{"compound": "elementary step CH3C(CH)C(CH)CH3* + * → CH3C(C)C(CH)CH3* + H* on Ru(10-11)", "method": "harmonic transition-state theory on rev-vdW-DF2", "remark": "this method missed its lab check on barriers", "lg(k_fwd/s⁻¹) at 200 °C": 10.9, "lg(k_fwd/s⁻¹) at 300 °C": 11.3, "lg(k_fwd/s⁻¹) at 400 °C": 11.6, "log10 of the reverse reaction rate per site in s⁻¹ at unit coverages and 300 °C": 4.6}
{"compound": "*CH3CH + *O → *CH3C + *OH on Mo(110)", "method": "harmonic transition-state theory on rev-vdW-DF2", "remark": "this method missed its lab check on barriers", "log10 of the forward rate coefficient in s⁻¹ per surface site at 200 °C, for unit coverages of the reactants": 2.2, "log10 of the forward rate coefficient in s⁻¹ per surface site at 300 °C, for unit coverages of the reactants": 4.1, "log10 of the forward rate coefficient in s⁻¹ per surface site at 400 °C, for unit coverages of the reactants": 5.5, "log10 of the reverse reaction rate per site in s⁻¹ at unit coverages and 300 °C": 6.7}
{"compound": "dissociation of adsorbed N2H4 into 2 adsorbed NH2 on Rh(111) at an acac precoverage of 1.3 nm⁻²", "system": "1.57 nm² cell, acac: acetylacetonate", "method": "harmonic transition-state theory on optB88-vdW//rev-vdW-DF2", "remark": "the same calculation in rev-vdW-DF2 missed its lab check on clean surfaces' barriers", "lg(k_fwd/s⁻¹) at 200 °C": 9.8, "lg(k_fwd/s⁻¹) at 300 °C": 10.4, "lg(k_fwd/s⁻¹) at 400 °C": 10.9, "log10 of the reverse reaction rate per site in s⁻¹ at unit coverages and 300 °C": -0.3}
{"compound": "bond scission of adsorbed SiICH3 that gives CH3* and SiI* on Si-terminated MoSi2(112) with the tetragonal crystal structure", "method": "harmonic transition-state theory on rev-vdW-DF2", "remark": "this method missed its lab check on barriers; the surface itself rearranges", "lg(k_fwd/s⁻¹) at 200 °C": 0.4, "lg(k_fwd/s⁻¹) at 300 °C": 2.6, "lg(k_fwd/s⁻¹) at 400 °C": 4.1, "log10 of the reverse reaction rate per site in s⁻¹ at unit coverages and 300 °C": 0.9}